{"formula": "HfZr3O8", "sg": "I-42m", "xc": "MACE-MPA-0 (machine-learned potential)", "energy per atom referenced to the P-4m2 atomic arrangement [meV per atom]": -0.805}
{"formula": "AlGaAs2", "sg": "F-43m", "xc": "HSE03", "remark": "doubtful: it includes the strain energy of another functional's geometry", "energy per atom referenced to the P-4m2 atomic arrangement [meV per atom]": -0.487}
{"formula": "InGaSb2", "sg": "Ima2", "xc": "DFT-HSE06", "remark": "doubtful: it includes the strain energy of another functional's geometry", "energy per atom referenced to the P-4m2 atomic arrangement [meV per atom]": 3.530}
{"formula": "CuPt-ordered Ga2PAs", "sg": "R3m", "xc": "rev-vdW-DF2", "remark": "doubtful: it includes the strain energy of another functional's geometry", "energy per atom referenced to the P-4m2 atomic arrangement [meV per atom]": 2.470}